Simulation summary

Crystal, System, Theory, Remark, "Energy of reactive adsorption from the gas phase, negative for exothermic adsorption [eV]"
"Si(nPr)Cl3 adsorbed on hydroxylated monoclinic ZrO2(-111), with 4.5 bridging OH per nm²", "coverage 0.75 per nm², reacted: split into SiC3H7Cl2 (on O and Zr) and Cl (on Zr), 1 Si-Cl bond opened", RPBE-D3//r2SCAN+rVV10, not checked against measurements; other products may be lower, -1.83
"acetone adsorbed on Si(100)-(2×1), with one OH and one H on each dimer, and every OH on the same side of the row", "coverage 0.85 per nm², reacted: C3H7O (with H from the surface, on Si)", r2SCAN+rVV10, not checked against measurements; other products may be lower, -1.71
SiH4 adsorbed on bare monoclinic HfO2(-111), "coverage 0.76 per nm², reacted: split into SiH3 (on O) and H (on Hf), 1 Si-H bond opened", HSE06-D3//r2SCAN+rVV10, not checked against measurements; other products may be lower, -1.05
Mo(NtBu)2(NMe2)2 adsorbed on bare RuO2(110), "coverage 0.85 per nm², reacted: split into MoC10H24N3 (on O and Ru) and C2H6N (on Ru), 1 Mo-N bond opened", r2SCAN+rVV10, this method missed its lab check; the slab's magnetism is unchecked; the slab's magnetism is probably much exaggerated; other products may be lower, -3.66